At the MVS level, a neutral Nb interstitial in Li2BaNb2O7 [#139] (24 atoms/cell) shows a calculated highest occupied to lowest unoccupied eigenvalue gap of 0.000 eV.
According to GGA-PBEsol, Ge substituting for Sb in In4PAsSb2 [P-4m2] (1 in 8) has a calculated highest occupied to lowest unoccupied eigenvalue gap of 0.000 eV.
According to rVV10, a substitutional Se impurity at the Te site (4-fold site) in Ti4SnTe8 [#166] (on 1 of 16 sublattice sites) has a calculated highest occupied to lowest unoccupied eigenvalue gap of 0.000 eV.
According to AM05, a substitutional Al impurity at the Sn site (site 2 of 2) in SnSi2Ge3 [#25] (on 1 of 8 sublattice sites) has a calculated highest occupied to lowest unoccupied eigenvalue gap of 0.000 eV.
According to GGA-PBEsol, a substitutional Zn impurity at the In site (next to 4 Po) in AgIn2Po3At [#1] (on 1 of 8 sublattice sites) has a calculated highest occupied to lowest unoccupied eigenvalue gap of 0.000 eV.
At the r2SCAN+D3(BJ) level, a substitutional Cu impurity at the In site in beta-InSe (on 1 of 16 sublattice sites) shows a calculated highest occupied to lowest unoccupied eigenvalue gap of 0.205 eV.
At the r²SCAN level, Ag substituting for Hg in beta-HgS [F-43m] (1 in 27) shows a calculated highest occupied to lowest unoccupied eigenvalue gap of 0.000 eV.
According to N12, In6PAsSb4 [P1] has a calculated highest occupied to lowest unoccupied eigenvalue gap of 0.000 eV.
At the HSE06 level, V substituting for Zn (site 1 of 2) in MgCdZn2Te4 [I-4] (1 in 8) shows a calculated highest occupied to lowest unoccupied eigenvalue gap of 1.435 eV, a net spin magnetic moment per cell of 3 μ_B and a maximum site-projected spin moment of 2.615 μ_B.
At the r2SCAN+rVV10 level, P substituting for Sb (site 3 of 4) in In5GaSb6 [Pmm2] (1 in 12) shows a calculated highest occupied to lowest unoccupied eigenvalue gap of 0.086 eV.
At the HSE06 level, a substitutional Bi impurity at the Sn site in Pb5Sn2Se7 [#2] (on 1 of 4 sublattice sites) shows a calculated highest occupied to lowest unoccupied eigenvalue gap of 0.000 eV.
According to r2SCAN0, a substitutional As impurity at the Se site (3-fold site) in BaSiSe3 [#12] (4.17% As doping) has a calculated highest occupied to lowest unoccupied eigenvalue gap of 2.544 eV, a net spin magnetic moment per cell of 1 μ_B and a maximum site-projected spin moment of 0.366 μ_B.
According to DSH, a substitutional P impurity at the O site (site 1 of 5) in CoC14N2H18O5 [#6] (on 1 of 5 sublattice sites) has a calculated highest occupied to lowest unoccupied eigenvalue gap of 2.929 eV, a net spin magnetic moment per cell of 2 μ_B and a maximum site-projected spin moment of 0.973 μ_B.
At the SCAN+rVV10 level, a substitutional Al impurity at the Cr site in BaCrS2 [#129] (on 1 of 8 sublattice sites) (remark: doubtful: the moment doesn't fit the electron count, so bands are partly filled on this k-mesh) shows a calculated highest occupied to lowest unoccupied eigenvalue gap of 0.000 eV.
At the HSE06 level, a substitutional Mn impurity at the In site in wurtzite InN [#186] (6.25% Mn doping) shows a calculated highest occupied to lowest unoccupied eigenvalue gap of 0.489 eV, a net spin magnetic moment per cell of 4 μ_B and a maximum site-projected spin moment of 3.588 μ_B.
According to GGA-PBEsol, Ag2BiSbSe4 [#74] has a calculated highest occupied to lowest unoccupied eigenvalue gap of 0.000 eV.
At the GGA-PBEsol level, Se substituting for O (site 3 of 6) in ZnIn2VO6 [P1] (1 in 18) shows a calculated highest occupied to lowest unoccupied eigenvalue gap of 0.000 eV.
According to HSE12, Sb substituting for Se (site 7 of 7) in Cd4Zn4Se7Te [P3m1] (14.3% Sb) has a calculated highest occupied to lowest unoccupied eigenvalue gap of 0.000 eV.
At the PBE0 level, a substitutional Ir impurity at the Nb site in La3NbO7 [#63] (on 1 of 4 sublattice sites) shows a calculated highest occupied to lowest unoccupied eigenvalue gap of 2.094 eV, a net spin magnetic moment per cell of 2 μ_B and a maximum site-projected spin moment of 1.046 μ_B.
At the vdW-DF-C09 level, a neutral Sn vacancy in ordered Sn0.1Si0.9 [#82] (40 atoms/cell) (remark: doubtful: the moment doesn't fit the electron count, so bands are partly filled on this k-mesh) shows a calculated highest occupied to lowest unoccupied eigenvalue gap of 0.000 eV.
At the r2SCAN+D3(BJ)-ATM level, a neutral Al vacancy (site 2 of 5) in InGaAl5P7 [R3m] (42-atom cell) shows a calculated highest occupied to lowest unoccupied eigenvalue gap of 0.000 eV.
According to r2SCAN+D3(BJ), neutral antisite S on the Te sublattice (site 1 of 3) in ordered Cd0.25Zn0.75S0.625Te0.375 [#156] (48 atoms/cell) has a calculated highest occupied to lowest unoccupied eigenvalue gap of 0.123 eV.
At the r²SCAN level, a neutral Sr vacancy (site 2 of 2) in Sr3MnN3 [#63] (28 atoms/cell) shows a calculated highest occupied to lowest unoccupied eigenvalue gap of 0.000 eV and a calculated largest Eg near the Fermi energy of 0.203 eV.
According to DD-RSH-CAM, a substitutional Li impurity at the Cu site in Sr2CuF6 [#64] (on 1 of 4 sublattice sites) has a calculated highest occupied to lowest unoccupied eigenvalue gap of 4.779 eV, a net spin magnetic moment per cell of 2 μ_B and a maximum site-projected spin moment of 0.916 μ_B.